1. CuGePSe [R3m], (11-20) surface, 9.6 Å film: HSE06 (remark: doubtful: it includes the strain energy of another functional's geometry) surface energy per unit area 0.49 J/m^2
2. Sc8InS4 [I4/m, tetragonal], (101) surface plane, t_film = 10.3 Å: HSE06 (remark: doubtful: it includes the strain energy of another functional's geometry) surface energy per unit area 1.30 J/m^2
3. FePd3Cu [Cmcm, orthorhombic], (001) surface plane, t_film = 7.7 Å: HSE06 (remark: doubtful: it includes the strain energy of another functional's geometry) surface energy per unit area 1.56 J/m^2
4. Rb2AgTaS4 [Fddd, orthorhombic], (010) surface plane, t_film = 13.5 Å: r2SCAN+SOC (remark: doubtful: it includes the strain energy of another functional's geometry) surface energy per unit area 0.22 J/m^2